DFT results

1. monoclinic SnGeSiN<sub>4</sub> [Pm, No. 6], +1% uniaxial strain along [100], other dimensions held: HSE06@PBE computed direct gap E<sub>g</sub>,dir 2.972 eV
2. monoclinic HfY<sub>2</sub>SiO<sub>7</sub> [Cm, No. 8], +1% uniaxial strain along [001]: r²SCAN computed direct gap E<sub>g</sub>,dir 5.479 eV
3. LiHS [Pmc21], -2% uniaxial strain along [010]: HSE06@PBE computed direct gap E<sub>g</sub>,dir 4.584 eV
4. beta-Li3PO4 [Pmn21], -1.5% biaxial strain in the (100) plane: PBE computed direct gap E<sub>g</sub>,dir 6.162 eV; vs observed: unstrained Li3PO4 (γ, Pnma): band gap = 8.0 eV (single crystal)
5. wurtzite ZnS [P63mc]: PBE0@PBE computed direct gap E<sub>g</sub>,dir 3.956 eV; vs observed: band gap = 3.91 eV (2H, 2 K, gap at Gamma)
6. hexagonal MoWTe<sub>4</sub> [P-6m2, No. 187], at 6 GPa: GW (G0W0 from PBE) computed direct gap E<sub>g</sub>,dir 1.077 eV
7. monoclinic Cd<sub>2</sub>Pb<sub>8</sub>S<sub>5</sub>Te<sub>5</sub> [Cm, No. 8], +2% uniaxial strain along [100]: HSE06@PBE computed direct gap E<sub>g</sub>,dir 1.372 eV
8. cubic tungsten trioxide, -3% biaxial strain in the (110) plane: PBE computed direct gap E<sub>g</sub>,dir 1.411 eV; vs observed: unstrained WO3 (P21/c): smallest direct gap = 3.5 eV (direct optical gap, photoelectrochemical)